Within r2SCAN, SrZr₄(PO₄)₆ in R3̄, rhombohedral is found to have a largest ωLO among the polar modes of 1232 cm-1.
Cr(SO₄)F in P1̄, triclinic was studied in r2SCAN+U and HSE06, where its largest ωLO among the polar modes equals 1261 cm-1.
α-CdCrO₄ was studied in r2SCAN, where its largest ωLO among the polar modes equals 1017 cm-1.
ZnSiSb2 in I-42d was studied in r2SCAN and r2SCAN+rVV10, where its largest ωLO among the polar modes equals 348 cm-1.